Simulation summary

According to PET-OMat-S (machine-learned potential), PtMn2Ni2 intermetallic [P4/m, no. 83] (superlattice with 1/1 periodicity) has a ΔE_f of -0.18 eV per atom. At the PBEsol level, SrZnPF [P4/nmm] shows a ΔE_f of -1.93 eV per atom. According to PBEsol, Sc4Mn2Fe2Si3Ge [Pm, no. 6] (superlattice with 4/4 periodicity) has a ΔE_f of -0.66 eV per atom. According to SCAN, Zr3Ti3Sn2 intermetallic [P-6m2, no. 187] (superlattice with 1/1 periodicity) has a ΔE_f of -0.35 eV per atom. At the PBEsol level, Ti4In intermetallic [Immm, no. 71] shows a ΔE_f of -0.09 eV per atom. At the OFR2 level, TiPtCuAu intermetallic [I-4m2, no. 119] (remark: doubtful: it includes the strain energy of another functional's geometry) shows a ΔE_f of -0.46 eV per atom. At the PBEsol level, LaSc3P4 [Cmmm] shows a ΔE_f of -1.47 eV per atom. According to LDA, V2RuPt intermetallic [Pmmm, no. 47] (superlattice with 1/1 periodicity) has a ΔE_f of -0.34 eV per atom. At the HSE06 level, L10 VIr (remark: doubtful: it includes the strain energy of another functional's geometry) shows a ΔE_f of -0.60 eV per atom. At the PBEsol level, Y4Ru2Zn2BC [Pmma, no. 51] (superlattice with 2/2 periodicity) shows a ΔE_f of -0.33 eV per atom. According to HSE06, BaLa2Co intermetallic [R3m, no. 160] has a ΔE_f of 0.11 eV per atom. At the PBEsol level, SrIrRhB2 [P2/c] (2 + 2 superlattice) shows a ΔE_f of -0.57 eV per atom. According to PET-OMat-S (machine-learned potential), Hf2RuRh [P4/mmm] (2 + 2 superlattice) has a ΔE_f of -0.81 eV per atom. According to r2SCAN, WPtRhCo [Ama2] (1 + 1 superlattice) has a ΔE_f of -0.17 eV per atom. According to SCAN, Cs2MoBr6 (cesium molybdenum bromide) [P-3m1, no. 164] (remark: doubtful: it includes the strain energy of another functional's geometry) has a ΔE_f of -1.47 eV per atom. According to MACE-MPA-0 (machine-learned potential), NbRuCoAl intermetallic [F-43m, no. 216] has a ΔE_f of -0.48 eV per atom.